Calculated properties

At the PBE+D3(BJ) level, a sheet of Fe2SeTe in P4/nmm (1 layer) shows an energy of cleavage of 0.56 J/m2. At the PBE+D3(BJ) level, a nanosheet of GeS2 in P4_2/nmc, No. 137 (2 layers) shows an energy of cleavage of 0.32 J/m2. At the PBE+D3(BJ) level, a nanosheet of GeSSe7Sn3 in Pm, No. 6 (1 layer) shows an energy of cleavage of 0.36 J/m2. According to optB88-vdW, a nanosheet of BiGeSbTe4 in R3m, No. 160 (1 layer) (remark: doubtful: it includes the strain energy of another functional's geometry) has an energy of cleavage of 0.41 J/m2.